crystal  space group  theory  result
Ca2HgO3  Immm  DFT (PBEsol)  calculated smallest direct gap 1.493 eV
ZnCdVN3  Cm  DFT (PBEsol)  onset of strong absorption (10 per μm) 1.986 eV; reflectance at 589 nm 37.41 %; refractive index at 589 nm 4.023; extinction coefficient at 589 nm 0.692; refractive index at 193 nm 1.607; extinction coefficient at 193 nm 1.806